Simulation summary

Crystal	Symmetry	Case	Theory	Remark	Result
MgO	Fm-3m	N on O's site next to a vacancy of Mg, charge +1, spin 1, about Cs symmetry, nucleus: O with 5 Mg at 2.00 to 2.07 Å, 2.97 Å from the atom with the most spin	r2SCAN on HSE06 geometries	in a test radical the isotropic part was over 25% off the all-electron value	isotropic ¹⁷O hyperfine coupling a -2.55 MHz; axial ¹⁷O hyperfine coupling b (A∥ = a + 2b) -1.75 MHz
monoclinic ZrO2	P21/c	N on O's site next to Sc on Zr's site, charge -1, spin 1/2, on the O site with 4 Zr at a mean 2.21 Å, about C1 symmetry, nucleus: O with 3 Zr at 2.05 to 2.18 Å, 2.83 Å from the atom with the most spin	PBEsol on HSE06 geometries	this charge is never the stable one	isotropic ¹⁷O hyperfine coupling a -5.34 MHz; axial ¹⁷O hyperfine coupling b (A∥ = a + 2b) -5.88 MHz; quadrupole coupling eQVzz/h of ¹⁷O -0.54 MHz; net spin on the atom (in its Voronoi cell) 0.038 electrons
monoclinic HfO$_2$	-	carbon–copper complex (C$_\text{O}$–Cu$_\text{i}$), charge 0, spin 1/2, on the O site with 4 Hf at a mean 2.20 Å, about C1 symmetry, nucleus: O with 3 Hf at 2.05 to 2.14 Å, 2.9 Å from the atom with the most spin	r2SCAN on HSE06 geometries	in a test radical the isotropic part was over 25% off the all-electron value	isotropic ¹⁷O hyperfine coupling a -9.71 MHz; axial ¹⁷O hyperfine coupling b (A∥ = a + 2b) -4.25 MHz
Si2N2O	Cmc21	Al on Si's site next to N on O's site, charge 0, spin 1, about C1 symmetry, nucleus: O with 2 Si at 1.62 to 1.63 Å, 5.16 Å from the atom with the most spin	r2SCAN on HSE06 geometries	in a test radical the isotropic part was over 25% off the all-electron value	isotropic ¹⁷O hyperfine coupling a -1.66 MHz; axial ¹⁷O hyperfine coupling b (A∥ = a + 2b) -0.33 MHz
beta-Ga$_2$O$_3$	No. 12	germanium–zinc complex (Ge$_\text{Ga}$–Zn$_\text{Ga}$), charge +1, spin 1/2, on the Ga site with 4 O at a mean 1.84 Å and the Ga site with 4 O at a mean 1.84 Å, about C1 symmetry, nucleus: O with 2 Ga at 1.91 to 2.03 Å and 1 Zn at 2.01 Å, with the most spin	PBEsol on HSE06 geometries	-	isotropic ¹⁷O hyperfine coupling a -35.5 MHz; axial ¹⁷O hyperfine coupling b (A∥ = a + 2b) -79.0 MHz; quadrupole coupling eQVzz/h of ¹⁷O -4.76 MHz; net spin on the atom (in its Voronoi cell) 0.513 electrons
alpha-Al$_2$O$_3$	-	magnesium–zinc complex (Mg$_\text{Al}$–Zn$_\text{Al}$), charge -1, spin 1/2, about C1 symmetry, nucleus: O with 3 Al at 1.83 to 1.94 Å and 1 Zn at 1.92 Å, 3.92 Å from the atom with the most spin	DD-PBE0 on HSE06 geometries	HSE06, which gave the structure, may spread the hole too far	isotropic ¹⁷O hyperfine coupling a -13.5 MHz; axial ¹⁷O hyperfine coupling b (A∥ = a + 2b) -8.41 MHz; quadrupole coupling eQVzz/h of ¹⁷O 2.39 MHz; net spin on the atom (in its Voronoi cell) 0.046 electrons
HfZrO$_4$	No. 7	magnesium–titanium complex (Mg$_\text{Hf}$–Ti$_\text{Hf}$), polar orthorhombic phase, Hf and Zr in alternate (001) planes, charge -1, spin 1/2, about C1 symmetry, nucleus: O with 2 Hf at 2.02 to 2.21 Å and 1 Zr at 2.16 Å, 2.64 Å from the atom with the most spin	DD-PBE0 on HSE06 geometries	this charge is never the stable one	isotropic ¹⁷O hyperfine coupling a -10.7 MHz; axial ¹⁷O hyperfine coupling b (A∥ = a + 2b) -11.1 MHz; quadrupole coupling eQVzz/h of ¹⁷O 1.76 MHz; net spin on the atom (in its Voronoi cell) 0.063 electrons
rutile TiO2	P42/mnm	vacancy of O, charge 0, spin 1, about C1 symmetry, nucleus: O with 3 Ti at 1.75 to 2.03 Å, 7.2 Å from the atom with the most spin	r2SCAN on HSE06 geometries	in a test radical the isotropic part was over 25% off the all-electron value	isotropic ¹⁷O hyperfine coupling a 1.87 MHz; axial ¹⁷O hyperfine coupling b (A∥ = a + 2b) -0.85 MHz
wurtzite ZnO	P63mc	Ag on Zn's site next to N on O's site, charge +1, spin 1/2, about Cs symmetry, nucleus: O with 4 Zn at 1.94 to 1.98 Å, 4.08 Å from the atom with the most spin, mean of 2 alike	DD-PBE0 on HSE06 geometries	this charge is never the stable one; the ground state is unsure	isotropic ¹⁷O hyperfine coupling a 9.22 MHz; axial ¹⁷O hyperfine coupling b (A∥ = a + 2b) 2.37 MHz; quadrupole coupling eQVzz/h of ¹⁷O -0.74 MHz; net spin on the atom (in its Voronoi cell) -0.016 electrons
argutite (GeO$_2$)	-	chromium atom occupying a germanium lattice site (Cr$_\text{Ge}$), charge 0, spin 1, about D2h symmetry, nucleus: O with 2 Ge at 1.89 Å and 1 Cr at 1.90 Å, 1.9 Å from the atom with the most spin, mean of 2 alike	r2SCAN on HSE06 geometries	in a test radical the isotropic part was over 25% off the all-electron value	isotropic ¹⁷O hyperfine coupling a 4.48 MHz; axial ¹⁷O hyperfine coupling b (A∥ = a + 2b) 2.42 MHz
tetragonal rutile SnO$_2$	-	indium atom occupying a tin lattice site (In$_\text{Sn}$), charge +1, spin 1, about C2v symmetry, nucleus: O with 2 Sn at 2.17 to 2.18 Å and 1 In at 2.31 Å, with the most spin, mean of 2 alike	r2SCAN on HSE06 geometries	in a test radical the isotropic part was over 25% off the all-electron value	isotropic ¹⁷O hyperfine coupling a -43.8 MHz; axial ¹⁷O hyperfine coupling b (A∥ = a + 2b) -54.9 MHz
cubic Y$_2$O$_3$	No. 206	germanium–germanium complex (Ge$_\text{Y}$–Ge$_\text{Y}$), charge +1, spin 1/2, on the Y site with 6 O at a mean 2.28 Å and the Y site with 6 O at a mean 2.28 Å, about C1 symmetry, nucleus: O with 1 Ge at 1.82 Å and 2 Y at 2.26 to 2.32 Å, 1.82 Å from the atom with the most spin	PBEsol on HSE06 geometries	this charge is never the stable one	isotropic ¹⁷O hyperfine coupling a -43.8 MHz; axial ¹⁷O hyperfine coupling b (A∥ = a + 2b) -14.3 MHz; quadrupole coupling eQVzz/h of ¹⁷O -5.06 MHz; net spin on the atom (in its Voronoi cell) 0.094 electrons
hafnon (HfSiO$_4$)	-	aluminum–nitrogen complex (Al$_\text{Si}$–N$_\text{O}$), charge +1, spin 1/2, about C1 symmetry, nucleus: O with 1 N at 1.43 Å, 1 Si at 1.75 Å and 2 Hf at 2.42 to 2.43 Å, 1.43 Å from the atom with the most spin	HSE06 hybrid DFT	this charge is never the stable one	isotropic ¹⁷O hyperfine coupling a -11.3 MHz; axial ¹⁷O hyperfine coupling b (A∥ = a + 2b) -11.5 MHz; quadrupole coupling eQVzz/h of ¹⁷O -12.2 MHz; field-gradient asymmetry η 0.60; net spin on the atom (in its Voronoi cell) 0.051 electrons; net s spin on the atom (in its PAW sphere) 0.001 electrons
bixbyite In$_2$O$_3$	-	zinc–fluorine complex (Zn$_\text{In}$–F$_\text{i}$), charge -1, spin 1/2, on the In site with 6 O at a mean 2.18 Å, about C1 symmetry, nucleus: O with 3 In at 2.11 to 2.17 Å and 1 Zn at 2.28 Å, 2.63 Å from the atom with the most spin	DD-PBE0 on HSE06 geometries	-	isotropic ¹⁷O hyperfine coupling a -18.7 MHz; axial ¹⁷O hyperfine coupling b (A∥ = a + 2b) -12.9 MHz; net spin on the atom (in its Voronoi cell) 0.073 electrons
alpha-quartz SiO2	P3221	As on Si's site next to Hf on Si's site, charge 0, spin 1/2, about C1 symmetry, nucleus: O with 2 Si at 1.62 to 1.63 Å, 4.23 Å from the atom with the most spin	r2SCAN on HSE06 geometries	this charge is never the stable one; in a test radical the isotropic part was over 25% off the all-electron value	isotropic ¹⁷O hyperfine coupling a -4.74 MHz; axial ¹⁷O hyperfine coupling b (A∥ = a + 2b) -3.08 MHz